PBE gives the (100) surface of TiSiO4 (space group Cmmm) (12.6 Å film) a computed bandgap energy of 1.40 eV.